Calculations on one extra H2O molecule (intact or dissociated into two OH groups) in a-InGaZnO4 (cooling rate 3 K/ps) (at a site beside a void where it rests at charge 0 as a whole molecule, with O bonded to Zn at 2.08 Å) with DFT (r2SCAN) (remark: a learned potential made the glass; not checked against measurements, and a related check on crystals missed; one site in one model) yield an energy change on splitting the molecule into two hydroxyl groups of 0.23 eV.